We ran PET-OMat-S (machine-learned potential) on CrMo₂N₅W₂ [P3m1] and found that its lowest q = 0 optical phonon frequency ν_opt (minus sign if imaginary) is -44.35 cm⁻¹.

We ran PET-OMAD-S (machine-learned potential) on GeInSc₂Sr [I4mm] and found that its lowest q = 0 optical phonon frequency ν_opt (minus sign if imaginary) is 88.92 cm⁻¹.

When K₂O₄U [I4/mmm] (+3% biaxial (100) strain at constant perpendicular cell length) is calculated with DFT (PBEsol), the lowest q = 0 optical phonon frequency ν_opt (minus sign if imaginary) is 79.38 cm⁻¹, the average high-frequency dielectric constant is 3.744 and the direction-averaged n(0) is 1.935.

We ran DFT (PBEsol) on CuIn₈Ni₂Pd [P422] and found that its lowest q = 0 optical phonon frequency ν_opt (minus sign if imaginary) is 65.83 cm⁻¹.

When NaSe₄U [R3̄m] is calculated with SevenNet-l3i5 (machine-learned potential) (remark: doubtful: it relaxed to a cell whose proportions differ from the given one's by over 8%), the lowest q = 0 optical phonon frequency ν_opt (minus sign if imaginary) is 42.11 cm⁻¹.

We ran DFT (PBEsol) on Pb₃S₂Se [C2/c] and found that its lowest q = 0 optical phonon frequency ν_opt (minus sign if imaginary) is 38.94 cm⁻¹.

When Al₂Ga₃P₄Sb [Imm2] is calculated with GFN1-xTB (tight binding), the lowest q = 0 optical phonon frequency ν_opt (minus sign if imaginary) is 24.99 cm⁻¹.

We ran rigid-ion Morse (force field) on Mg₆O₈Ti [Fm3̄m] (+2% axial strain in the [001] direction) and found that its lowest q = 0 optical phonon frequency ν_opt (minus sign if imaginary) is 148.8 cm⁻¹.

We ran PET-OMat-S (machine-learned potential) on AgLi₈ [I4/mmm] and found that its lowest q = 0 optical phonon frequency ν_opt (minus sign if imaginary) is 120.3 cm⁻¹.

When Cu₄IrW [F4̄3m] is calculated with DFT (LDA), the lowest q = 0 optical phonon frequency ν_opt (minus sign if imaginary) is 103.7 cm⁻¹.

We ran vdW-DF2 on TaVW2 [Fm-3m] and found that its lowest q = 0 optical phonon frequency ν_opt (minus sign if imaginary) is 142.9 cm⁻¹.

We ran MACE-MPA-0 (machine-learned potential) on Ag₂HfSe₃ [Cmc2₁] and found that its lowest q = 0 optical phonon frequency ν_opt (minus sign if imaginary) is 20.77 cm⁻¹.

When As₆CdSb₂Si₄Zn₃ [P1] is calculated with SevenNet-0 (machine-learned potential), the lowest q = 0 optical phonon frequency ν_opt (minus sign if imaginary) is 35.03 cm⁻¹.

When Br₅Cs₂In [P4/mmm] is calculated with PET-OMat-S (machine-learned potential), the lowest q = 0 optical phonon frequency ν_opt (minus sign if imaginary) is 24.49 cm⁻¹.

When Cu₂Nb [I4/mmm] is calculated with MACE-MPA-0 (machine-learned potential), the lowest q = 0 optical phonon frequency ν_opt (minus sign if imaginary) is 132.1 cm⁻¹.

We ran PET-OMat-S (machine-learned potential) on CuIr₃La₂Zn₄ [P4̄m2] and found that its lowest q = 0 optical phonon frequency ν_opt (minus sign if imaginary) is 39.78 cm⁻¹.

When CsNa2AsSe4 [I-42m] is calculated with DFT (r2SCAN), the lowest q = 0 optical phonon frequency ν_opt (minus sign if imaginary) is 31.96 cm⁻¹.

We ran PET-OMat-S (machine-learned potential) on BaPbRhSr [R3m] and found that its lowest q = 0 optical phonon frequency ν_opt (minus sign if imaginary) is 48.64 cm⁻¹.

We ran PET-MAD-S 1.6 (machine-learned potential) on AgF₆KLi [P3̄1c] and found that its lowest q = 0 optical phonon frequency ν_opt (minus sign if imaginary) is -168.8 cm⁻¹.

We ran MACE-MPA-0 (machine-learned potential) on CrH₆K₂Li [P3̄m1] and found that its lowest q = 0 optical phonon frequency ν_opt (minus sign if imaginary) is 65.96 cm⁻¹.

When H₂Na₂Te [C2/c] is calculated with AM05, the lowest q = 0 optical phonon frequency ν_opt (minus sign if imaginary) is 51.08 cm⁻¹.

When HgZn4S3Se2 [I-4m2] is calculated with Stillinger-Weber (force field), the lowest q = 0 optical phonon frequency ν_opt (minus sign if imaginary) is 49.67 cm⁻¹.

We ran r2SCAN+D3(BJ) on C24H12Cl4N4O2S8 [P-1] and found that its lowest q = 0 optical phonon frequency ν_opt (minus sign if imaginary) is 34.42 cm⁻¹.

We ran PET-OMat-S (machine-learned potential) on Ge₆S₂SeTe₃ [C2/m] and found that its lowest q = 0 optical phonon frequency ν_opt (minus sign if imaginary) is -114.2 cm⁻¹.

When Cl₆RbV [C2/m] is calculated with DFT (PBEsol), the lowest q = 0 optical phonon frequency ν_opt (minus sign if imaginary) is 39.92 cm⁻¹.

When C₃HfNbTa₂ [R3m] is calculated with PET-OMat-S (machine-learned potential), the lowest q = 0 optical phonon frequency ν_opt (minus sign if imaginary) is 69.22 cm⁻¹.

We ran hybrid DFT (HSE06) on Ca₈Rh [Fm3̄m] and found that its lowest q = 0 optical phonon frequency ν_opt (minus sign if imaginary) is 61.32 cm⁻¹.

We ran SevenNet-0 (machine-learned potential) on PbSiOSe2 [P212121] and found that its lowest q = 0 optical phonon frequency ν_opt (minus sign if imaginary) is 18.14 cm⁻¹.

When Sb₂Te₃ [Fdd2] is calculated with PET-OMat-S (machine-learned potential) (remark: doubtful: it relaxed to a cell whose proportions differ from the given one's by over 8%), the lowest q = 0 optical phonon frequency ν_opt (minus sign if imaginary) is 11.21 cm⁻¹.

We ran EAM (force field) on Co₉Ta₂W [R3m] and found that its lowest q = 0 optical phonon frequency ν_opt (minus sign if imaginary) is 65.88 cm⁻¹.

We ran SevenNet-0 (machine-learned potential) on Co₂Ni₅Pd₅ [C2/m] and found that its lowest q = 0 optical phonon frequency ν_opt (minus sign if imaginary) is 83.77 cm⁻¹.

When As₄CaLaMn₄ [P4/mmm] is calculated with DFT (PBEsol), the lowest q = 0 optical phonon frequency ν_opt (minus sign if imaginary) is 60.59 cm⁻¹.